Q: What does MGGAC give for trigonal Pb4Zn2S3Se3 (P3m1)?
A: The electron effective mass is 0.74 mₑ.

Q: What does GGA-PBEsol give for orthorhombic HfZr3N4 (Pmmm)?
A: The formation enthalpy is -1.97 eV/atom.

Q: What does r²SCAN give for monoclinic ScB3N4 (Pm)?
A: The volume per atom is 8.2 Å3/atom.

Q: What does HSE give for hexagonal YSi2 (P6/mmm)?
A: The lowest q = 0 optical phonon frequency ν_opt (minus sign if imaginary) is 133.5 1/cm.

Q: What does PET-OMat-S (machine-learned potential) give for Ti4Ni3 (P6/mmm) (remark: without LO-TO splitting)?
A: The highest phonon wavenumber at q = 0 (without LO–TO splitting) is 354 1/cm.

Task: estimate the HSE result for rhombohedral CsAu2RhCl6 (R-3) (at a pressure of 6 GPa).
Answer: lowest q = 0 optical phonon frequency ν_opt (minus sign if imaginary) 33.46 1/cm

Q: What does DFT-LDA give for monoclinic Mg4VPAs6 (Cm) (remark: doubtful: it includes the strain energy of another functional's geometry)?
A: The formation enthalpy is -0.18 eV/atom.

Task: estimate the TPSS result for tetragonal CoB (I4_1/amd).
Answer: formation enthalpy -0.39 eV/atom